indium substituting for hafnium near the interface of amorphous HfO₂ on amorphous In₃GaZn₂O₈ (interface 2, depth 5.6 Å into a-HfO₂, 6 oxygen neighbors) was studied in HSE06 (remark: one site in one model; a metastable level; this method missed its lab check), where its thermodynamic transition level ε(0/-1) relative to the valence band maximum of amorphous In₃GaZn₂O₈ equals 1.12 eV, its E_CBM(a-In₃GaZn₂O₈) − ε(0/-1) equals 1.14 eV, its thermodynamic transition level ε(0/-1) relative to the valence band maximum of amorphous HfO₂ equals 1.03 eV and its E_CBM(a-HfO₂) − ε(0/-1) equals 4.52 eV.